First-principles data

RPBE//rev-vdW-DF2 gives conversion of the ring substituent CH(CH2)(CH3) to C(CH2)(CH3) in adsorbed cyclo[C(CH(CH2)(CH3))CHCHC(CH3)CHCH], with release of H* onto Ru(10-15) an activation energy (Ea) relative to the adsorbed reactant state of 0.65 eV. transition-state theory on r2SCAN+rVV10 gives tetrakis(dimethylamido)molybdenum adsorbed on a full inhibitor layer of acetylacetone (enol) (bound by Hacac → C5H7O2* + ½ H2; 2.7 per nm²), less one molecule per cell, on bare W(110) (1.48 nm² cell) (remark: not checked against measurements; it binds more strongly between the inhibitors; rates may be too high at low temperature; with estimated vibrations) an Arrhenius activation energy for molecular desorption (250 °C) of 1.02 eV, a log10 A (s⁻¹), molecular desorption, 250 °C of 18.6, a 150 °C rate constant for desorption as the intact molecule, as log10(k/s⁻¹) of 6.4, a 250 °C rate constant for desorption as the intact molecule, as log10(k/s⁻¹) of 8.8 and a 350 °C rate constant for desorption as the intact molecule, as log10(k/s⁻¹) of 10.3. optB88-vdW//rev-vdW-DF2 predicts that the conversion of adsorbed RhCl(CO)2 and adsorbed boron into adsorbed Rh(CO)2 and adsorbed BCl on Rh(211) (remark: the same calculation in rev-vdW-DF2 missed its lab check; a lower path, on which other bonds change too, may exist; the barrier may be too low, as DFT didn't follow the whole path) has a barrier height from the separately adsorbed reactants of 1.12 eV. DFT (r2SCAN) predicts that a Ga atom (neighbours O at 1.80, 1.85 and 1.90 Å; H at 1.60 Å; nearest metal In at 2.95 Å; 1.6 Å from the defect) at an O vacancy holding one H (charge -1; as H on metal; the missing O was bonded to 2 In and 1 Ga; nearest metals Ga at 2.1 Å, Ga at 2.3 Å, In at 2.6 Å, In at 2.8 Å and In at 3.5 Å) in amorphous form of InGaZnO4 (remark: not checked against measurements; a learned potential made the glass; it may ionize in a larger cell; metals trap two of the electrons, and in HSE06 such forms are almost never as stable as charge +1; without the cell's charged background, about 0.2 eV higher per unit of positive charge; with the core hole its sign may differ) has an initial-state contribution to the Ga 1s binding energy shift from the average over Ga atoms in the defect-free film of 0.06 eV and an initial-state contribution to the Ga 1s binding energy shift, referenced to the same atom with no defect present of 0.04 eV. ωB97M-V/SMD//B3LYP-D4 gives the aqueous cleavage of the B-F bond of [B(OH)2F-F]⁻ by water (helped by HF) (3 further explicit waters, etchant at 1 mol/L, dissociative path) (remark: this method missed its lab check) a Gibbs free energy of the reactant complex relative to the separated reactants at 25 °C of 14.7 kJ mol⁻¹, a Gibbs energy of the first transition state relative to the separated reactants (B-F breaks and H transfer, 25 °C) of 61.0 kJ/mol, a G_INT − ΣG(isolated reactants) at 25 °C for the bond-broken intermediate with the vacated site unoccupied of 36.0 kJ mol⁻¹, a ΔG(TS2, B–O formation + H transfer) vs. separated reactants at 25 °C of 46.2 kJ mol⁻¹ and a Gibbs free energy of the product complex relative to the separated reactants at 25 °C of 37.5 kJ mol⁻¹. B2GP-PLYP-D3(BJ)//ωB97X-D3(BJ) predicts that the gas-phase dissociative electron attachment e⁻ + MoCl3(OMe) → MoCl3 + OCH3⁻ (remark: not checked against measurements) has a thermochemical threshold at 0 K of 1.94 eV. r2SCAN+rVV10 predicts that Hf adsorbed on free-standing single-layer 2H-WS2 has a lowest-energy charge state for a mid-gap Fermi level of 1 e. PBEsol on HSE06 geometries gives Au on Si's site next to interstitial F in diamond cubic Si (Fd-3m) (charge +1, spin 1/2, about Cs symmetry, nucleus: Si with 3 Si at 2.34 Å and 1 Au at 2.46 Å, with the most spin) an atomic spin population (Voronoi partitioning) of 0.203 electrons. optB88-vdW//rev-vdW-DF2 predicts that the reaction Al(N(CH3)2)3* + Ti(N(CH3)2)2Cl2* → Al(N(CH3)2)3Cl* + Ti(N(CH3)2)2Cl* on Al-terminated γ-TiAl(110) (remark: this method puts whole depositions too far uphill) has a reaction energy at infinite separation of the adsorbed species of 0.06 eV. HSE06-D3(BJ)//r2SCAN+rVV10 gives the reaction GeH4 → GeH3* + H* (with the H going to the surface's O, opening one of the surface's Si-O bonds) on methylated amorphous SiO2 with 2.8 Si-CH3/nm² and 1.4 OH/nm² (model of SiOCH) (simulation cell cross-section 1.45 nm²) (remark: not checked against measurements; one patch of a glass that a learned potential made; the slab may have a lower form) an energy of the adsorbed products relative to the separated reactants, with surface annealing of 0.25 eV. DFT (r2SCAN) predicts that Ge (Fd-3m) with C on 1.56% of the Ge sites (6.8×10²⁰ cm⁻³) (periodic array of neutral dopants, at the undoped r2SCAN lattice) (remark: not checked against measurements) has a calculated ΔEg from dopant-induced strain only of 0.059 eV. ωB97M-V/SMD//B3LYP-D4 predicts that the first transition state in the aqueous cleavage of the Si-O bond of SiH-O at a corner of the cage Si4O6, whose other corners bear H (a cluster model of hydrogen silsesquioxane) by HF (3 further explicit waters, etchant at 1 mol/L, associative path; at this point: Si-F forms and H transfer) has a Wiberg bond order between the central Si and the leaving O of 0.68, a net atomic charge of the silicon centre from intrinsic atomic orbitals of 1.62 e, a q_IAO(leaving O) of -1.00 e and a Wiberg bond index of the forming Si–F bond of 0.16.